First-principles data

According to HSE06, C incorporated on the O sublattice in c-In2O3 (charge +3, spin 1/2, about C1 symmetry, nucleus: In with 6 O at 2.13 to 2.20 Å, 6.4 Å from the atom with the most spin) (remark: this charge is never the stable one; the isotropic part lacks core polarization) has an isotropic ¹¹⁵In hyperfine coupling a of 66.6 MHz and an axial ¹¹⁵In hyperfine coupling b (A∥ = a + 2b) of 2.00 MHz.